RPBE + a wind-force scattering model run on columbium in Im-3m, no. 229, exchange of a solute Mn atom with a neighboring Nb vacancy, jump vector (0.5, 0.5, 0.5) in fractional coordinates, jump length 2.86 Å (remark: the same calculation in r2SCAN missed its lab check; its sign is often wrong in transition metals) finished: K (= Z*w·ρ, j ∥ jump direction, negative along the electron flow) = 46 μΩ cm
PBEsol + a wind-force scattering model run on elemental rhodium in Fm-3m, no. 225, exchange of a solute V atom with a neighboring Rh vacancy, jump vector (0, 0.5, 0.5) in fractional coordinates, jump length 2.69 Å (remark: the same calculation in r2SCAN missed its lab check; not relaxed in its magnetic state; its sign is often wrong in transition metals) finished: K (= Z*w·ρ, j ∥ jump direction, negative along the electron flow) = 120 μΩ cm
LAK + a wind-force scattering model run on elemental ruthenium in P63/mmc, no. 194, exchange of a solute Ge atom with a neighboring Ru vacancy, jump vector (0.33, 0.67, 0.5) in fractional coordinates, jump length 2.64 Å (remark: the same calculation in r2SCAN missed its lab check; its sign is often wrong in transition metals) finished: K (= Z*w·ρ, j ∥ jump direction, negative along the electron flow) = 85 μΩ cm
RPBE + a wind-force scattering model run on titanium monoaluminide in P4/mmm, no. 123, vacancy-mediated Ti self-diffusion jump, jump vector (1, 0, 0) in fractional coordinates, jump length 2.81 Å (remark: the same calculation in r2SCAN missed its lab check; the scattering model may not suit this case; not relaxed in its magnetic state; its sign is often wrong in transition metals) finished: K (= Z*w·ρ, j ∥ jump direction, negative along the electron flow) = -72 μΩ cm